First-principles data

compound, system, method, remark, mean energy of the majority-spin V d level in the conduction band (above the valence band edge) [eV], bottom of the majority-spin V d level in the conduction band (above the valence band edge) [eV], top of the majority-spin V d level in the conduction band (above the valence band edge) [eV], filling of the majority-spin V d level in the conduction band [%], share on V of the majority-spin V d level in the conduction band [%]
SiGe (F-43m) with V on 3.12% of the Ge sites (7.3×10²⁰ cm⁻³), "ordered alloy, periodic array of neutral dopants, at the undoped r2SCAN lattice, no spin-orbit coupling", LAK on r2SCAN geometries, not checked against measurements, 1.49, 1.20, 1.82, 0.0, 50